First-principles data

formula	symmetry	case	theory	result
Zn2Ge2AsP3	C2	temperature: 300, carriers: electrons, doping: 19	AMSET, without screening, in r2SCAN with spin-orbit coupling	mobility of electrons at 300 K by AMSET 703 cm²/(V s); Seebeck coefficient with 10¹⁹ electrons per cm³ at 300 K by AMSET -306 μV/K
Zn2Sn2AsP3	C2	-	AMSET without the carriers' screening of phonons (r2SCAN's bands fitted to HSE06's, with spin-orbit coupling)	mobility of electrons at 300 K by AMSET 4041 cm²/(V s); Seebeck coefficient with 10¹⁹ electrons per cm³ at 300 K by AMSET -74 μV/K; mobility of electrons at 300 K by AMSET along the second-best axis 4197 cm²/(V s); rate at which polar phonons scatter electrons in the pure crystal at 300 K 3.9 per ps; share of polar phonons in the pure crystal's scattering of electrons at 300 K 93 %; conductivity with 10¹⁹ electrons per cm³ at 300 K by AMSET 1208 S/cm